Simulation summary

Within PBE0-D3(BJ) on r²SCAN+rVV10 geometries, the reaction Si-O + H2O → Si-OH + H-O of one molecule with one Si-O bond in organosilicate glass (SiCOH) with two methyl groups to three Si (modelled as Si27C18O45H54) (at one 1.63 Å bond picked as typical, with the attacked Si bonded to 3 O and 1 C, and the leaving O to 2 Si at an angle of 145° to the bond) (remark: the glass is a bond-switching model) is found to have a calculated gap of the cell at Γ (before the molecule comes) of 7.91 eV, a calculated gap of the cell at Γ (with the molecule beside it, before it reacts) of 7.88 eV, a calculated gap of the cell at Γ (at the transition state) of 7.30 eV and a calculated gap of the cell at Γ (in the product) of 7.91 eV.
A Si vacancy defect in α-molybdenum disilicide was studied in RPBE (remark: not checked against measurements), where its relaxation volume equals -3.2 Å³, its slope of the formation energy with tensile biaxial strain in the (001) plane equals 233 meV/% and its slope of the formation energy with tensile strain under uniaxial stress along [100] equals 88 meV/%.